Formula & Case & Functional & Remark & Result \\
\hline
α-cristobalite SiO₂(101) with OSiMe3 and OH coverages of 2.4 and 2.4 nm⁻² & C atom (in a molecule with no bond to the surface; bonded to 3 H and O; one of 3 alike) of intact adsorbed SiPh(OMe)3, surface coverage 0.61 nm⁻² & r2SCAN on r2SCAN+rVV10 geometries & one of several forms of this termination & Bader charge on C in the ground state 0.53 e; C Bader charge (core-hole state, incl. hole charge) -0.57 e; adsorbate Bader electron gain in the core-hole state (overstates charge transfer) 0.06; difference between the highest and lowest initial-state C 1s shifts of like atoms 0.23 eV \\
ferroelectric orthorhombic HfO₂ & pair made of Mg on the Hf site and Si on the Hf site, charge -1, spin 1/2, about C1 symmetry, nucleus: O with 1 Si at 1.75 Å and 1 Hf at 2.44 Å, with the most spin & r2SCAN on HSE06 geometries & this charge is never the stable one; the electron may be partly the host's own; in a test radical the isotropic part was over 25% off the all-electron value & a_iso(¹⁷O) -91.6 MHz; electron–nuclear dipolar coupling constant T for ¹⁷O (A∥ = A_iso + 2T) -110 MHz \\